Crystal & Space group & Case & Method & Remark & Result & lab value \\
\hline
GeSi$_{3}$ & Pmn2$_{1}$ & (100)-oriented surface, 7.8 Å thick hydrogen-passivated film & PBE & - & calculated direct band gap 1.227 eV & - \\
SrSO$_{3}$ & P2$_{1}$/m & (010)-oriented surface, 15.7 Å thick layer & PBEsol & - & nearest-neighbor distance averaged over all atoms 1.740 angstrom; extent of the slab's atomic coordinates along the surface normal 15.33 angstrom; shortest interatomic distance 1.515 angstrom & - \\
InSbSTe$_{2}$ & R3m & bromine-for-tellurium substitution (next to 3 Sb), sublattice concentration 1/14 & r²SCAN+D4 & doubtful: it includes the strain energy of another functional's geometry & energy of substitution -0.75 eV & - \\
Pb$_{5}$Ge$_{3}$Se$_{8}$ & - & 2D sheet & HSE06@PBE & - & calculated energy band gap 1.61 eV & - \\
GeSi$_{3}$O$_{8}$ & Cmmm & neutral vacant silicon site (site 2 of 2), calculated in a cell of 24 atoms & LDA & doubtful: the moment doesn't fit the electron count, so bands are partly filled on this k-mesh & total spin magnetic moment of the cell 2.5 μB; maximum atom-resolved spin moment 0.349 μB & - \\
HfZrN & Cmmm & (100)-oriented surface, 15.0 Å thick layer & SevenNet-0 (machine-learned potential) & - & surface formation energy 1.62 J m⁻² & - \\
Al$_{2}$GeSiO$_{7}$ & Cm & (010)-oriented surface, 11.8 Å thick layer & PBE & - & VBM depth below vacuum 6.99 eV & - \\
HfAuGa & P-6m2 & (11-20) surface, 8.9 Å film & PBE & - & nearest-neighbor distance averaged over all atoms 2.732 angstrom; extent of the slab's atomic coordinates along the surface normal 7.230 angstrom; shortest interatomic distance 2.525 angstrom & - \\
RbNa3Li4O4 & Pm & - & PBEsol & - & G$_{H}$ 22.20 GPa; E$_{VRH}$ 54.19 GPa; highest Γ-point phonon frequency of the simulation cell 732.7 cm-1; ν$_{H}$ 0.220; aggregate compressional wave velocity V$_{P}$ 4.721 km/s; transverse sound velocity v$_{t}$ of the polycrystalline aggregate 2.827 km/s & - \\
Ti$_{2}$CoCu & P2$_{1}$/m & (010)-oriented surface, 7.5 Å thick layer & EAM (force field) & - & surface formation energy 1.77 J m⁻² & - \\
HfZrC$_{2}$ & R-3m & (11-20)-oriented surface, 4.9 Å thick layer & PBEsol & - & nearest-neighbor distance averaged over all atoms 2.254 angstrom; extent of the slab's atomic coordinates along the surface normal 3.175 angstrom; shortest interatomic distance 2.225 angstrom & - \\
HfO2 & P21212 & (010) surface, 10.3 Å film & HSE06@PBE & - & calculated direct band gap 3.929 eV & bulk HfO2 (phase not stated): smallest direct gap 5.9 eV \\